Calculated properties

gaseous SeH(SiMe3) (name: hydrido(trimethylsilyl)selenium) was studied in binary-encounter-Bethe (BEB) theory on Hartree-Fock orbitals with an ωB97M-V threshold (remark: not checked against measurements), where its maximum total electron ionization cross section σ_max equals 16.5 Å² and its incident electron energy at maximum ionization cross section equals 66 eV. Within binary-encounter-Bethe (BEB) theory on Hartree-Fock orbitals with an ωB97M-V threshold, gaseous W(CO)4(CNMe) (name: tetracarbonyl(methyl isocyanide)tungsten) (remark: not checked against measurements; its ionization threshold is unsure; Hartree-Fock's electronic state may differ from DFT's) is found to have a maximum total electron ionization cross section σ_max of 22.7 Å² and an incident electron energy at maximum ionization cross section of 82 eV. Within binary-encounter-Bethe (BEB) theory on Hartree-Fock orbitals with an ωB97M-V threshold, gaseous ScH (name: scandium monohydride) (remark: not checked against measurements; its ionization threshold is unsure; Hartree-Fock's electronic state may differ from DFT's; a ground state's spin is unsure; spin-contaminated) is found to have a maximum total electron ionization cross section σ_max of 5.81 Å² and an incident electron energy at maximum ionization cross section of 39 eV. gaseous CuCp(NCMe) (name: (acetonitrile)(cyclopentadienyl)copper) was studied in binary-encounter-Bethe (BEB) theory on Hartree-Fock orbitals with an ωB97M-V threshold (remark: not checked against measurements; Hartree-Fock's electronic state may differ from DFT's), where its maximum total electron ionization cross section σ_max equals 20.4 Å² and its incident electron energy at maximum ionization cross section equals 82 eV. gaseous PdCl (name: palladium monochloride) was studied in binary-encounter-Bethe (BEB) theory on Hartree-Fock orbitals with an ωB97M-V threshold (remark: not checked against measurements; Hartree-Fock's electronic state may differ from DFT's), where its maximum total electron ionization cross section σ_max equals 9.13 Å² and its incident electron energy at maximum ionization cross section equals 72 eV. Within binary-encounter-Bethe (BEB) theory on Hartree-Fock orbitals with an ωB97M-V threshold, gaseous 1,4-C6H4F2 (name: 1,4-difluorobenzene) is found to have a maximum total electron ionization cross section σ_max of 12.7 Å². Within binary-encounter-Bethe (BEB) theory on Hartree-Fock orbitals with an ωB97M-V threshold, gaseous Si(NEtMe)(OMe)3 (name: (ethylmethylamino)trimethoxysilane) (remark: not checked against measurements) is found to have a maximum total electron ionization cross section σ_max of 25.0 Å² and an incident electron energy at maximum ionization cross section of 82 eV. gaseous Ge(vinyl) (name: vinylgermanium) was studied in binary-encounter-Bethe (BEB) theory on Hartree-Fock orbitals with an ωB97M-V threshold (remark: not checked against measurements), where its maximum total electron ionization cross section σ_max equals 9.18 Å² and its incident electron energy at maximum ionization cross section equals 58 eV. gaseous Fe(C6H6) (name: (benzene)iron) was studied in binary-encounter-Bethe (BEB) theory on Hartree-Fock orbitals with an ωB97M-V threshold (remark: not checked against measurements; Hartree-Fock's electronic state may differ from DFT's; spin-contaminated), where its maximum total electron ionization cross section σ_max equals 17.2 Å² and its incident electron energy at maximum ionization cross section equals 74 eV. gaseous Te(OMe) (name: methoxotellurium) was studied in binary-encounter-Bethe (BEB) theory on Hartree-Fock orbitals with an ωB97M-V threshold (remark: not checked against measurements), where its maximum total electron ionization cross section σ_max equals 9.15 Å² and its incident electron energy at maximum ionization cross section equals 67 eV. Within binary-encounter-Bethe (BEB) theory on Hartree-Fock orbitals with an ωB97M-V threshold, gaseous WMe5 (name: pentamethyltungsten) (remark: not checked against measurements; Hartree-Fock's electronic state may differ from DFT's) is found to have a maximum total electron ionization cross section σ_max of 20.8 Å² and an incident electron energy at maximum ionization cross section of 71 eV. Within binary-encounter-Bethe (BEB) theory on Hartree-Fock orbitals with an ωB97M-V threshold, gaseous In(SiCl3)Cl2 (name: dichloro(trichlorosilyl)indium) (remark: not checked against measurements) is found to have a maximum total electron ionization cross section σ_max of 20.4 Å² and an incident electron energy at maximum ionization cross section of 73 eV. gaseous Ru(acac)2 (name: bis(acetylacetonato)ruthenium) was studied in binary-encounter-Bethe (BEB) theory on Hartree-Fock orbitals with an ωB97M-V threshold (remark: not checked against measurements; Hartree-Fock's electronic state may differ from DFT's), where its maximum total electron ionization cross section σ_max equals 32.8 Å² and its incident electron energy at maximum ionization cross section equals 83 eV. Within binary-encounter-Bethe (BEB) theory on Hartree-Fock orbitals with an ωB97M-V threshold, gaseous MoCl4(PMe3)2 (name: tetrachlorobis(trimethylphosphine)molybdenum) (remark: not checked against measurements; its ionization threshold is unsure; Hartree-Fock's electronic state may differ from DFT's) is found to have a maximum total electron ionization cross section σ_max of 40.9 Å² and an incident electron energy at maximum ionization cross section of 71 eV. Within binary-encounter-Bethe (BEB) theory on Hartree-Fock orbitals with an ωB97M-V threshold, gaseous SnH3(NEt2) (name: (diethylamido)trihydridotin) (remark: not checked against measurements) is found to have a maximum total electron ionization cross section σ_max of 18.0 Å² and an incident electron energy at maximum ionization cross section of 70 eV. Within binary-encounter-Bethe (BEB) theory on Hartree-Fock orbitals with an ωB97M-V threshold, gaseous Mg(SH)2 (name: bis(sulfanyl)magnesium) (remark: not checked against measurements) is found to have a maximum total electron ionization cross section σ_max of 11.3 Å² and an incident electron energy at maximum ionization cross section of 56 eV. gaseous InF3(py) (name: trifluoro(pyridine)indium) was studied in binary-encounter-Bethe (BEB) theory on Hartree-Fock orbitals with an ωB97M-V threshold (remark: not checked against measurements), where its maximum total electron ionization cross section σ_max equals 16.5 Å² and its incident electron energy at maximum ionization cross section equals 98 eV. Within binary-encounter-Bethe (BEB) theory on Hartree-Fock orbitals with an ωB97M-V threshold, gaseous RuH(CO)3 (name: tricarbonylhydridoruthenium) (remark: not checked against measurements; Hartree-Fock's electronic state may differ from DFT's) is found to have a maximum total electron ionization cross section σ_max of 13.0 Å² and an incident electron energy at maximum ionization cross section of 90 eV. gaseous AlMe2(AsH3) (name: (arsine)dimethylaluminium) was studied in binary-encounter-Bethe (BEB) theory on Hartree-Fock orbitals with an ωB97M-V threshold (remark: not checked against measurements), where its maximum total electron ionization cross section σ_max equals 15.2 Å² and its incident electron energy at maximum ionization cross section equals 60 eV. gaseous AlCl(OMe) (name: chloro(methoxo)aluminium) was studied in binary-encounter-Bethe (BEB) theory on Hartree-Fock orbitals with an ωB97M-V threshold (remark: not checked against measurements), where its maximum total electron ionization cross section σ_max equals 10.1 Å² and its incident electron energy at maximum ionization cross section equals 72 eV. Within binary-encounter-Bethe (BEB) theory on Hartree-Fock orbitals with an ωB97M-V threshold, gaseous SiCl(OH)3 (name: chlorotrihydroxysilane) (remark: not checked against measurements) is found to have a maximum total electron ionization cross section σ_max of 10.3 Å² and an incident electron energy at maximum ionization cross section of 87 eV. gaseous HfCl3(OCH2CF3) (name: trichloro(2,2,2-trifluoroethoxo)hafnium) was studied in binary-encounter-Bethe (BEB) theory on Hartree-Fock orbitals with an ωB97M-V threshold (remark: not checked against measurements; Hartree-Fock's electronic state may differ from DFT's), where its maximum total electron ionization cross section σ_max equals 19.0 Å² and its incident electron energy at maximum ionization cross section equals 88 eV. gaseous SiCl3(OtBu) (name: (tert-butoxy)trichlorosilane) was studied in binary-encounter-Bethe (BEB) theory on Hartree-Fock orbitals with an ωB97M-V threshold (remark: not checked against measurements), where its maximum total electron ionization cross section σ_max equals 22.3 Å² and its incident electron energy at maximum ionization cross section equals 77 eV. Within binary-encounter-Bethe (BEB) theory on Hartree-Fock orbitals with an ωB97M-V threshold, gaseous AlH3(CO) (name: carbonyltrihydridoaluminium) (remark: not checked against measurements) is found to have a maximum total electron ionization cross section σ_max of 7.02 Å² and an incident electron energy at maximum ionization cross section of 66 eV.